{"formula": "reaction Ru(dmbd)* → Ru(CH3C(CH)C(CH2)CH3)* + H* on Ru(10-11)", "case": "dmbd: 2,3-dimethylbutadiene", "xc": "optB88-vdW//rev-vdW-DF2", "remark": "this method puts whole depositions too far uphill", "reaction energy relative to isolated adsorbed species, without coadsorbate interactions [eV]": -0.21}
{"formula": "Langmuir–Hinshelwood step BH₃* + Cl* → BH₂* + HCl* on the (111) surface of Rh precovered with 4.0 Cl per nm²", "case": "surface cell area 1.01 nm²", "xc": "rev-vdW-DF2", "remark": "not checked against measurements; an adsorbed state may be short-lived", "reaction energy relative to isolated adsorbed species, without coadsorbate interactions [eV]": 0.99}
{"formula": "α-cristobalite SiO₂(101) with 4.9 Q3 silanols (single Si-OH) per nm²", "case": "reaction O-InMe2* + O3 → O-InMe(OOOMe)* (oxidant's insertion; following O-H* + InMe3 → O-InMe2* + CH4; the grafted In is bonded to one O and one OH of the surface), 1.63 nm² surface cell", "xc": "RPBE//r2SCAN+rVV10", "remark": "not checked against measurements", "E(product) − E(separated reactants) [eV]": -1.86, "reaction energy for the lowest-energy site found, from separated reactants to product [eV]": -2.14}
{"formula": "a-Al₂O₃ slab with 7.2 surface OH per nm²", "case": "reaction O-H* + GaCl3 → O-GaCl2* + HCl at a full inhibitor layer of (dimethylamino)trimethylsilane (bound by SiMe3(NMe2) + H* → SiC3H9* + C2H7N; 2.7 per nm²), less one molecule per cell,, 1.11 nm² supercell", "xc": "ωB97M-V//r2SCAN+rVV10", "remark": "not checked against measurements; one patch of a glass that a learned potential made; the slab has a lower form", "overall reaction energy, separated reactants to separated products [eV]": -1.32}
{"formula": "the reaction SiI2N(C(CH3)(NCH(CH3)2))(CH(CH3)2)* → iPr-amd* + SiI2* on Si-terminated CoSi2(111)", "case": "iPr-amd: N,N'-diisopropylacetamidinate", "xc": "rev-vdW-DF2", "remark": "not checked against measurements", "reaction energy relative to isolated adsorbed species, without coadsorbate interactions [eV]": -0.17}
{"formula": "MoO(CH₂CHCHCH₂)* dissociation to Mo(CH₂CHCHCH₂)* + O* at the (110) surface of molybdenum", "xc": "optB88-vdW//rev-vdW-DF2", "remark": "this method puts whole depositions too far uphill; close to its periodic image, so may depend on the cell's size", "reaction energy relative to isolated adsorbed species, without coadsorbate interactions [eV]": -0.03}
{"formula": "dissociation step *CNC(CH₂)NC → *CH₂CNC + *CN on the (0001) facet of Co", "xc": "RPBE//rev-vdW-DF2", "remark": "not checked against measurements", "reaction energy relative to isolated adsorbed species, without coadsorbate interactions [eV]": 0.86}
{"formula": "Cl-terminated Si(001)-(2×1) except at the reaction site", "case": "reaction SiH2(g) → SiH2* (addition to dangling bonds; the Si atom bridges the two sites) at the two atoms of one dimer (bare Ge and bare Ge), 2.36 nm² surface cell", "xc": "HSE06-D3(BJ)//r2SCAN+rVV10", "remark": "not checked against measurements; a structure isn't fully relaxed", "E(product) − E(separated reactants) [eV]": -3.51}